r2SCAN+rVV10 predicts that the reaction Al-O + HF → Al-F + H-O of one molecule with one Al-O bond in non-crystalline MgAl2O4 (at one 1.76 Å bond picked for a low transition state, with the attacked Al bonded to 4 O, and the leaving O to 2 Al and 1 Mg at angles of 109° and 151° to the bond, with the molecule beside it, before it reacts) (remark: a learned potential made the glass; other bonds change too) has a distance between the attacked Al and the leaving O of 1.80 Å, an Al(attacked)–F(molecule) distance of 2.91 Å, a F(molecule)–H(transferred) distance of 1.02 Å and an O···H distance (leaving atom to transferred atom) of 1.43 Å.